crystal & symmetry & method & remark & ΔH$_{mix}$ relative to VH$_{4}$O$_{2}$Cl$_{2}$ (C2/m) and VH$_{4}$O$_{2}$Br$_{2}$ (C2/m) [meV per atom] \\
\hline
VH4O2BrCl & Cm & LDA & not the ground state; doubtful: it includes the strain energy of another functional's geometry & -0.284 \\